Simulation summary

Within DFT-PBEsol, VNbO4 [Imm2, No. 44] is found to have a density of states within about 0.2 eV of the Fermi level of 0.244 states/eV per atom, a spin polarisation near the Fermi level of 74.08 % and a largest spin moment on one atom of 1.149 μB.
The (10-10) surface of TiCrC2 [R-3m] (4.3 Å film) was studied in DFT-r2SCAN (remark: doubtful), where its density of states within about 0.2 eV of the Fermi level equals 0.644 states/eV per atom.
Within DFT-PBEsol, the (100) surface of LaCuSb2 [P4/nmm] (6.5 Å film) is found to have a density of states within about 0.2 eV of the Fermi level of 0.474 states/eV per atom.
VTiCN [R3m, No. 160] was studied in DFT (LDA), where its density of states within about 0.2 eV of the Fermi level equals 0.396 states/eV per atom and its mean Fermi velocity equals 4.514 10⁵ m/s.
Within DFT-PBEsol, the (100) surface of PdNiGe [Pmn21] (5.8 Å film) is found to have a density of states within about 0.2 eV of the Fermi level of 0.625 states/eV per atom.
Within PBE+D3(BJ), a two-dimensional structure of MoReS2Se2 [Cm, No. 8] (2 layers) is found to have a density of states within about 0.2 eV of the Fermi level of 0.444 states/eV per atom.
Within DFT-PBEsol, a Ti2CO(10-10) slab [R-3m, No. 166] (4.3 Å film) is found to have a density of states within about 0.2 eV of the Fermi level of 0.709 states/eV per atom.
Within DFT-PBE, the (100) surface plane of petříčekite (CuSe2) (5.1 Å film) is found to have a density of states within about 0.2 eV of the Fermi level of 0.619 states/eV per atom.
Y2Re2AlSb [Amm2, No. 38] was studied in DFT-PBEsol, where its density of states within about 0.2 eV of the Fermi level equals 0.686 states/eV per atom.
a MnFe2Co2(001) slab [C2/m, No. 12] (13.6 Å film) was studied in DFT-PBE, where its density of states within about 0.2 eV of the Fermi level equals 0.982 states/eV per atom, its spin polarisation near the Fermi level equals -5.98 % and its largest spin moment on one atom equals 2.882 μB.
The (010) surface of Ni2AuAg [C2/m] (4.2 Å film) was studied in DFT-PBE, where its density of states within about 0.2 eV of the Fermi level equals 1.036 states/eV per atom, its spin polarisation near the Fermi level equals -64.58 % and its largest spin moment on one atom equals 0.736 μB.
Within DFT-r2SCAN, the (001) surface of B19 TiPd [Pmma] (9.8 Å film) is found to have a density of states within about 0.2 eV of the Fermi level of 1.058 states/eV per atom.